Calculated properties

Q: What does transition-state theory on HSE06-D3(BJ)//r2SCAN+rVV10 give for Mo(CO)6 adsorbed on a-HfO2 (F coverage: 6.7 nm⁻²) (1.19 nm² surface unit cell) (remark: not checked against measurements; includes a rearrangement of the surface; one patch of a glass that a learned potential made; the slab has a lower form)?
A: The Arrhenius activation energy of molecular desorption (250 °C) is 0.88 eV, the log10 of the rate constant of molecular desorption in s⁻¹ (150 °C) is 7.1, the log10 of the rate constant of molecular desorption in s⁻¹ (250 °C) is 9.1, the log10 of the rate constant of molecular desorption in s⁻¹ (350 °C) is 10.4 and the log10 of the rate constant of molecular desorption in s⁻¹ (450 °C) is 11.4.